Calculated properties

compound; symmetry; system; method; strain-induced change in total energy [meV/atom]; mean in-plane stress σ∥ (positive = tensile) [GPa]
ordered GeS₀.₅Te₀.₅; Cm, #8; ε_biax = -1% in the (001) plane; PBE; 0.901; -0.584